Computed values

ScRhSi (Pnma) was studied in r2SCAN, where its resistivity rise at 300 K equals 0.38 % per K, its resistivity at 77 K equals 5.5 μΩ cm, its resistivity of 8nm wire along best of three axes at 300 K equals 46 μΩ cm, its current weighted mean free path at 300 K equals 6.4 nm, its Drude lifetime at 300 K equals 15 fs and its electronic thermal conductivity by Wiedemann Franz at 300 K equals 16 W/(m K).
Within r2SCAN, Ge₂W (Pnma, No. 62) is found to have a resistivity rise at 300 K of 0.38 % per K, a resistivity at 77 K of 4.5 μΩ cm, a resistivity of 8nm wire along best of three axes at 300 K of 92 μΩ cm, a current weighted mean free path at 300 K of 22 nm, a Drude lifetime at 300 K of 50 fs and an electronic thermal conductivity by Wiedemann Franz at 300 K of 20 W/(m K).
Within r2SCAN, ReB2-type B₂Os is found to have a resistivity rise at 300 K of 0.40 % per K, a resistivity at 77 K of 6.8 μΩ cm, a resistivity of 8nm wire along best of three axes at 300 K of 36 μΩ cm, a current weighted mean free path at 300 K of 3.7 nm, a Drude lifetime at 300 K of 7.1 fs and an electronic thermal conductivity by Wiedemann Franz at 300 K of 15 W/(m K).
Within r2SCAN, CoGaAl (Pnma) is found to have a resistivity rise at 300 K of 0.39 % per K, a resistivity at 77 K of 2.0 μΩ cm, a resistivity of 8nm wire along best of three axes at 300 K of 17 μΩ cm, a current weighted mean free path at 300 K of 9.3 nm, a Drude lifetime at 300 K of 20 fs and an electronic thermal conductivity by Wiedemann Franz at 300 K of 41 W/(m K).
Within r2SCAN, NiAs-type AlP (P63/mmc) is found to have a resistivity rise at 300 K of 0.40 % per K, a resistivity at 77 K of 3.3 μΩ cm, a resistivity of 8nm wire along best of three axes at 300 K of 48 μΩ cm, a current weighted mean free path at 300 K of 14 nm, a Drude lifetime at 300 K of 15 fs and an electronic thermal conductivity by Wiedemann Franz at 300 K of 21 W/(m K).
Within r2SCAN, N₃ScZr₂ (Immm, No. 71) is found to have a resistivity rise at 300 K of 0.46 % per K, a resistivity at 77 K of 0.82 μΩ cm, a resistivity of 8nm wire along best of three axes at 300 K of 20 μΩ cm, a current weighted mean free path at 300 K of 7.8 nm, a Drude lifetime at 300 K of 7.8 fs and an electronic thermal conductivity by Wiedemann Franz at 300 K of 56 W/(m K).
Sr2Pd3CuGe4 (P-4m2) was studied in r2SCAN, where its resistivity rise at 300 K equals 0.35 % per K, its resistivity at 77 K equals 6.9 μΩ cm, its resistivity of 8nm wire along best of three axes at 300 K equals 47 μΩ cm, its current weighted mean free path at 300 K equals 4.3 nm, its Drude lifetime at 300 K equals 6.0 fs and its electronic thermal conductivity by Wiedemann Franz at 300 K equals 21 W/(m K).
AlCuPt₂ (P4/mmm, No. 123) was studied in r2SCAN, where its resistivity rise at 300 K equals 0.35 % per K, its resistivity at 77 K equals 2.1 μΩ cm, its resistivity of 8nm wire along best of three axes at 300 K equals 27 μΩ cm, its current weighted mean free path at 300 K equals 20 nm, its Drude lifetime at 300 K equals 23 fs and its electronic thermal conductivity by Wiedemann Franz at 300 K equals 66 W/(m K).
Ag₂Al₉Y₃ (Immm, No. 71) was studied in r2SCAN, where its resistivity rise at 300 K equals 0.37 % per K, its resistivity at 77 K equals 4.5 μΩ cm, its resistivity of 8nm wire along best of three axes at 300 K equals 51 μΩ cm, its current weighted mean free path at 300 K equals 10 nm, its Drude lifetime at 300 K equals 17 fs and its electronic thermal conductivity by Wiedemann Franz at 300 K equals 23 W/(m K).
CuTe₂Zr₆ (P6̄2m, No. 189) was studied in r2SCAN, where its resistivity rise at 300 K equals 0.36 % per K, its resistivity at 77 K equals 8.8 μΩ cm, its resistivity of 8nm wire along best of three axes at 300 K equals 32 μΩ cm, its current weighted mean free path at 300 K equals 6.9 nm, its Drude lifetime at 300 K equals 17 fs and its electronic thermal conductivity by Wiedemann Franz at 300 K equals 13 W/(m K).
MgSc₃Zn₄ (I4/mmm, No. 139) was studied in r2SCAN, where its resistivity rise at 300 K equals 0.36 % per K, its resistivity at 77 K equals 4.0 μΩ cm, its resistivity of 8nm wire along best of three axes at 300 K equals 42 μΩ cm, its current weighted mean free path at 300 K equals 9.1 nm, its Drude lifetime at 300 K equals 16 fs and its electronic thermal conductivity by Wiedemann Franz at 300 K equals 29 W/(m K).
Within r2SCAN, Pt5PbSi (P4/mmm) is found to have a resistivity rise at 300 K of 0.35 % per K, a resistivity at 77 K of 4.8 μΩ cm, a resistivity of 8nm wire along best of three axes at 300 K of 37 μΩ cm, a current weighted mean free path at 300 K of 18 nm, a Drude lifetime at 300 K of 26 fs and an electronic thermal conductivity by Wiedemann Franz at 300 K of 32 W/(m K).
Within r2SCAN, BaSn₃ (P6₃/mmc, No. 194) is found to have a resistivity rise at 300 K of 0.34 % per K, a resistivity at 77 K of 9.7 μΩ cm, a resistivity of 8nm wire along best of three axes at 300 K of 21 μΩ cm, a current weighted mean free path at 300 K of 4.9 nm, a Drude lifetime at 300 K of 4.2 fs and an electronic thermal conductivity by Wiedemann Franz at 300 K of 17 W/(m K).
Within r2SCAN, Heusler Cu₂InTm is found to have a resistivity rise at 300 K of 0.35 % per K, a resistivity at 77 K of 3.0 μΩ cm, a resistivity of 8nm wire along best of three axes at 300 K of 27 μΩ cm, a current weighted mean free path at 300 K of 9.9 nm, a Drude lifetime at 300 K of 12 fs and an electronic thermal conductivity by Wiedemann Franz at 300 K of 49 W/(m K).
Within r2SCAN, Si₃Y (I4/mmm, No. 139) is found to have a resistivity rise at 300 K of 0.38 % per K, a resistivity at 77 K of 5.2 μΩ cm, a resistivity of 8nm wire along best of three axes at 300 K of 47 μΩ cm, a current weighted mean free path at 300 K of 5.3 nm, a Drude lifetime at 300 K of 7.0 fs and an electronic thermal conductivity by Wiedemann Franz at 300 K of 19 W/(m K).
Within r2SCAN, Ca₂CuIr₂ (Immm, No. 71) is found to have a resistivity rise at 300 K of 0.35 % per K, a resistivity at 77 K of 1.9 μΩ cm, a resistivity of 8nm wire along best of three axes at 300 K of 7.0 μΩ cm, a current weighted mean free path at 300 K of 18 nm, a Drude lifetime at 300 K of 25 fs and an electronic thermal conductivity by Wiedemann Franz at 300 K of 73 W/(m K).